Computed values

According to r2SCAN+rVV10, amorphous silicon lanthanum oxynitride (Si$_{0.78}$La$_{0.22}$O$_{1.046}$N$_{0.563}$) (remark: a learned potential made the glass; this method failed its lab check; its conductivities tend to be low) has a κ$_{AF}$ at 600 K of 0.950 W/m-K.
At the r2SCAN+rVV10 level, amorphous Se$_{0.79}$Ge$_{0.21}$ (remark: a learned potential made the glass; this method failed its lab check; its conductivities tend to be low) shows a κ$_{AF}$ at 100 K of 0.118 W/m-K, a κ$_{AF}$ at 150 K of 0.125 W/m-K, a κ$_{AF}$ at 200 K of 0.128 W/m-K, a κ$_{AF}$ at 250 K of 0.130 W/m-K, a κ$_{AF}$ at 400 K of 0.132 W/m-K and a κ$_{AF}$ at 500 K of 0.132 W/m-K.
At the r2SCAN+rVV10 level, amorphous Sb54Ge7Te25Se14 (remark: a learned potential made the glass; this method failed its lab check; its conductivities tend to be low) shows a κ$_{AF}$ at 600 K of 0.163 W/m-K.
According to r2SCAN+rVV10, amorphous Sb36Ge22S42 (remark: a learned potential made the glass; this method failed its lab check; its conductivities tend to be low) has a κ$_{AF}$ at 600 K of 0.177 W/m-K.
According to r2SCAN+rVV10, amorphous Hf59Ge22Ta19 oxide (remark: a learned potential made the glass; this method failed its lab check; its conductivities tend to be low) has a κ$_{AF}$ at 100 K of 0.373 W/m-K, a κ$_{AF}$ at 150 K of 0.506 W/m-K, a κ$_{AF}$ at 200 K of 0.607 W/m-K, a κ$_{AF}$ at 250 K of 0.683 W/m-K, a κ$_{AF}$ at 400 K of 0.813 W/m-K and a κ$_{AF}$ at 500 K of 0.855 W/m-K.
According to r2SCAN+rVV10, amorphous B$_{0.51}$Ti$_{0.25}$Al$_{0.24}$O$_{1.63}$ (remark: a learned potential made the glass; this method failed its lab check; its conductivities tend to be low) has a κ$_{AF}$ at 600 K of 1.04 W/m-K.
At the r2SCAN+rVV10 level, amorphous Si$_{0.46}$S$_{0.4}$Te$_{0.14}$ (remark: a learned potential made the glass; this method failed its lab check; its conductivities tend to be low) shows a κ$_{AF}$ at 600 K of 0.225 W/m-K.
At the r2SCAN+rVV10 level, amorphous indium zinc oxide (Zn/(In+Zn) = 0.05) (remark: a learned potential made the glass; this method failed its lab check; its conductivities tend to be low) shows a κ$_{AF}$ at 100 K of 0.456 W/m-K, a κ$_{AF}$ at 150 K of 0.595 W/m-K, a κ$_{AF}$ at 200 K of 0.691 W/m-K, a κ$_{AF}$ at 250 K of 0.755 W/m-K, a κ$_{AF}$ at 400 K of 0.850 W/m-K and a κ$_{AF}$ at 500 K of 0.877 W/m-K.
According to r2SCAN+rVV10, amorphous Ge25Sb17As14Se44 (remark: a learned potential made the glass; this method failed its lab check; its conductivities tend to be low) has a κ$_{AF}$ at 600 K of 0.172 W/m-K.
According to r2SCAN+rVV10, amorphous hafnium aluminum oxynitride (Hf$_{0.71}$Al$_{0.29}$O$_{0.76}$N$_{0.73}$) (remark: a learned potential made the glass; this method failed its lab check; its conductivities tend to be low) has a κ$_{AF}$ at 100 K of 0.358 W/m-K, a κ$_{AF}$ at 150 K of 0.501 W/m-K, a κ$_{AF}$ at 200 K of 0.619 W/m-K, a κ$_{AF}$ at 250 K of 0.710 W/m-K, a κ$_{AF}$ at 400 K of 0.866 W/m-K and a κ$_{AF}$ at 500 K of 0.917 W/m-K.
At the r2SCAN+rVV10 level, amorphous Ta53La21Si18Ti8 oxide (remark: a learned potential made the glass; this method failed its lab check; its conductivities tend to be low) shows a κ$_{AF}$ at 600 K of 0.750 W/m-K.
According to r2SCAN+rVV10, amorphous indium zinc oxide (Zn/(In+Zn) = 0.22) (remark: a learned potential made the glass; this method failed its lab check; its conductivities tend to be low) has a κ$_{AF}$ at 600 K of 0.896 W/m-K.